Simulation summary

GaSc4YN6 [P2/m, No. 10], neutral N monovacancy (site 3 of 4), 24-atom cell, from the pure elements / DFT (r2SCAN) / defect formation energy: 4.47 eV
Pt3Zr2Se10 [C2/m, No. 12] / rVV10 / shear modulus (Hill average): 18.34 GPa / Young's modulus (Hill average): 47.32 GPa / Poisson's ratio (Hill average): 0.290
NaLi2CrO4 [I-42m], neutral Cr vacancy, 32-atom cell / r²SCAN0 / largest spin moment on one atom: 0.870 μB
Rh9WSc2 [P4/mmm, No. 123], Nb dopant on a W site, 1 in 4 / DFT-PBEsol / density of states within about 0.4 eV of the Fermi level: 0.885 states/eV per atom
AuIn8 [I4/mmm] / hybrid DFT (HSE06) (remark: doubtful: it includes the strain energy of another functional's geometry) / energy of formation: -0.01 eV per atom
platinum disulfide [Fd-3m, No. 227], (001) face, 7.5 Å film / HISS+SOC / ionization potential: 6.32 eV
Nb3ZrMg4N8 [R-3m, No. 166], neutral Zr-on-Mg antisite (site 1 of 2), 32-atom cell, from the pure elements / SCAN (remark: doubtful: it includes the strain energy of another functional's geometry) / defect formation energy: -1.41 eV
Sn2Ag3Cu3 [Pmm2, No. 25] / BLYP / density of states within about 0.4 eV of the Fermi level: 0.257 states/eV per atom
Sn2Ir2Ca [P4/nmm, No. 129], (110) face, 6.5 Å film / DFT (r2SCAN) / mean distance to the nearest neighbour: 2.679 Å / distance between the film's outermost nuclei: 4.858 Å / shortest distance between two atoms: 2.559 Å
PdLa2O2 [I4/mmm, No. 139] / MACE-MPA-0 (machine-learned potential) / shear modulus (Hill average): 33.84 GPa / Young's modulus (Hill average): 88.08 GPa / elastic constant C11: 138.1 GPa / elastic constant C12: 46.61 GPa / elastic constant C13: 46.98 GPa / elastic constant C33: 111.1 GPa
AgBS2, slab cut parallel to the (100) plane, about 13 Å thick (on the ordered crystal's own axes), with Te for the outermost S / hybrid DFT (HSE06) / calculated band gap: 1.78 eV
AlRu4Nb3 [P4/mmm, No. 123], neutral Nb-on-Al antisite, 32-atom cell / DFT-PBEsol / density of states within about 0.4 eV of the Fermi level: 0.849 states/eV per atom
Ru2VSi [P4_2/mmc, No. 131] / DFT (r2SCAN) / density of states within about 0.4 eV of the Fermi level: 0.501 states/eV per atom / spin polarisation near the Fermi level: 55.02 % / largest spin moment on one atom: 1.175 μB
thallium chloride [Fm-3m, No. 225], (001) face, 15.8 Å film / DFT (r2SCAN) / electron affinity: 2.67 eV
GaIn3Rh3 [R-3m, No. 166], Ag dopant on an In site, 16.7% Ag / HSEsol / density of states within about 0.4 eV of the Fermi level: 0.330 states/eV per atom
scheelite-type lutetium orthovanadate [I4_1/a, No. 88], Ca dopant on a Lu site, 1 in 4 / WC (remark: doubtful: it includes the strain energy of another functional's geometry) / substitution energy: 3.43 eV
Al4PdIr2La [R-3m, No. 166] / hybrid DFT (HSE06) (remark: doubtful: it includes the strain energy of another functional's geometry) / energy of formation: -0.95 eV per atom
Ga3Co4Fe [P4/mmm, No. 123], neutral Ga monovacancy (8-fold site), 32-atom cell / PBEsol+DMFT / largest lasting moment of a d shell in the paramagnet: 2.588 μB / largest instantaneous moment of a d shell: 2.798 μB
Cs2SnCl2At2 [I4/mmm], Bi substituting for Sn, 1 in 5 / DFT (r2SCAN) / lattice constant a: 5.673 Å / lattice constant c: 19.33 Å / mean distance from the doped site to its 4 nearest neighbours: 2.850 Å / change in volume per atom: 0.543 %
Ni2CoRu [R-3m, No. 166], (11-20) face, 3.8 Å film / DFT-PBEsol / work function: 4.59 eV
Al3Ga3P5As [P2, No. 3], neutral P-on-Al antisite (next to 1 As and 3 P), 24-atom cell / HLE17 (remark: doubtful) / net spin moment of the cell: 0.079 μB
Ti2Co3Al3 [P4mm], neutral Co vacancy (next to 2 Al, 6 Co and 4 Ti), 32-atom cell, from the pure elements / hybrid DFT (HSE06) (remark: doubtful: it includes the strain energy of another functional's geometry) / defect formation energy: 0.60 eV
lanthanum diselenide [Immm, No. 71], (100) face, 8.6 Å film / PET-MAD-S 1.6 (machine-learned potential) / surface energy: 0.69 J/m²
In3GaAs3Sb [P1] / HISS / calculated gap between filled and empty levels: 0.124 eV